Computed values

We ran DFT-LDA on Cu on the Hg site (Cu_Hg) (next to 2 Se and 2 Te) in Hg₄SSe₂Te (Amm2, #38) (doped with 25% copper) and found that its lattice constant a is 4.152 Å, its lattice constant b is 8.467 Å, its lattice constant c is 11.81 Å, its mean distance from the doped site to its 4 nearest neighbours is 2.414 Å and its change in volume per atom is -9.311 %.
When Ta substituting for Zr in ZrTiSi4 (F222) (1 in 6) is calculated with DFT (PBE), the lattice constant a is 4.945 Å, the lattice constant b is 8.475 Å, the lattice constant c is 8.763 Å, the mean distance from the doped site to its 10 nearest neighbours is 2.725 Å and the change in volume per atom is -1.230 %.
We ran DFT (PBEsol) on Na₄BaS₂Br₂ (P4/mmm, #123) and found that its lattice constant a is 4.942 Å and its lattice constant c is 11.50 Å.
When Al substituting for Mg (site 1 of 2) in Mg4ZnO5 (C2/m) (1 in 12) is calculated with r2SCAN meta-GGA, the lattice constant a is 9.955 Å, the lattice constant b is 2.988 Å, the lattice constant c is 7.334 Å, the mean distance from the doped site to its 6 nearest neighbours is 1.969 Å and the change in volume per atom is 1.425 %.
We ran DFT (PBE) on Pb on the Mo site (Pb_Mo) (next to 4 Nb and 4 W) in NbW₂Mo₂ (I4mm, #107) (doped with 10% lead) and found that its lattice constant a is 3.211 Å, its lattice constant c is 16.13 Å, its mean distance from the doped site to its 8 nearest neighbours is 2.871 Å and its change in volume per atom is 1.792 %.
We ran PBE+D3(BJ) on P on the Se site (P_Se) in Janus SnSSe (P3m1, #156) (biaxial ε∥ = +0.75% on (0001), 11.1% P) and found that its lattice constant a is 3.782 Å, its lattice constant c is 5.687 Å, its mean distance from the doped site to its 3 nearest neighbours is 2.601 Å and its change in volume per atom is -3.020 %.
When P on the S site (P_S) (next to 3 Cu and 1 Ga) in copper gallium disulfide (Cm, #8) (biaxial ε∥ = -1% on (10-10), doping level 1/16) is calculated with DFT (PBE), the lattice constant a is 6.642 Å, the lattice constant b is 3.762 Å, the lattice constant c is 6.166 Å, the mean distance from the doped site to its 4 nearest neighbours is 2.231 Å and the change in volume per atom is -0.052 %.
When Ge₂Si (I-4m2, #119) is calculated with r2SCAN meta-GGA, the lattice constant a is 3.948 Å and the lattice constant c is 16.76 Å.
We ran DFT (PBEsol) on In5Al2N7 (C2) and found that its lattice constant a is 10.76 Å, its lattice constant b is 4.801 Å and its lattice constant c is 7.576 Å.
We ran DFT (PBEsol) on an Ag substitutional (Ag_Co) in hcp cobalt metal (biaxial ε∥ = -1.2% on (0001), 6.25% Ag) and found that its lattice constant a is 2.425 Å, its lattice constant c is 4.073 Å, its mean distance from the doped site to its 12 nearest neighbours is 2.508 Å and its change in volume per atom is 2.157 %.
When As on the Sn site (As_Sn) (3-fold site) in Ge₂Si₃C₃Sn₂ (P3m1, #156) (1 out of 6) is calculated with r2SCAN meta-GGA, the lattice constant a is 3.588 Å, the lattice constant c is 14.89 Å, the mean distance from the doped site to its 3 nearest neighbours is 2.067 Å and the change in volume per atom is -1.014 %.
When Cu on the Ni site (Cu_Ni) in half-Heusler NiMnSb (F-43m, #216) (doped with 25% copper) is calculated with DFT (PBEsol), the lattice constant a is 5.869 Å, the mean distance from the doped site to its 8 nearest neighbours is 2.574 Å and the change in volume per atom is 2.568 %.